Computed values

ωB97X-D3(BJ) predicts that the reactant complex of the gas-phase protolysis Sc(OH)Cl2 + H2O → Sc(OH)2Cl + HCl (singlet) has a Sc-Cl bond length (bond that breaks during the reaction) of 2.33 Å, a scandium-chlorine bond order from Mayer analysis for the bond that the reaction breaks of 0.94, a H-O bond length (bond that breaks during the reaction) of 0.97 Å, a hydrogen-oxygen bond order from Mayer analysis for the bond that the reaction breaks of 0.94, a separation of the scandium and oxygen atoms between which the reaction forms a bond of 2.21 Å and a Mayer bond order of the Sc–O bond formed in the reaction of 0.35.